Simulation summary

[MGGAC] CrFe2Al (P4/mmm): density of states within about 0.2 eV of the Fermi level = 0.990 states/eV per atom, mean Fermi velocity = 2.124 10⁵ m/s
[vdW-DF-cx] ordered Sr2.5Ca0.5Li2 (P4/mmm), on the lattice of Sr5CaMg4: density of states within about 0.2 eV of the Fermi level = 0.900 states/eV per atom
[LDA] BaIn3 (Pm-3m): density of states within about 0.2 eV of the Fermi level = 0.588 states/eV per atom, shear modulus (Hill average) = 24.79 GPa, Young's modulus (Hill average) = 61.98 GPa, elastic constant C11 = 68.42 GPa, elastic constant C12 = 27.83 GPa, elastic constant C44 = 28.33 GPa
[r²SCAN] ScCo3B2 (P6/mmm): density of states within about 0.2 eV of the Fermi level = 0.505 states/eV per atom
[r²SCAN] Hf2Ti4AuSb (Pm): density of states within about 0.2 eV of the Fermi level = 0.715 states/eV per atom
[HSE03+SOC] Au2PdSn4 (R-3m): density of states within about 0.2 eV of the Fermi level = 0.391 states/eV per atom
[LDA] PuRu (Pm-3m), +0.8% uniaxial strain along [110] (remark: doubtful): density of states within about 0.2 eV of the Fermi level = 2.571 states/eV per atom, mean Fermi velocity = 1.593 10⁵ m/s, spin polarisation near the Fermi level = 79.74 %, largest spin moment on one atom = 4.411 μB
[HISS] La4InSbSe2 (P2/m): density of states within about 0.2 eV of the Fermi level = 0.249 states/eV per atom